RbGaS3 (P21/c); r2SCAN+rVV10; mass that the first step takes up as O2 8.5 %
CsCuSe₄ (P2₁); DFT (r2SCAN); mass that the first step takes up as O2 6.2 %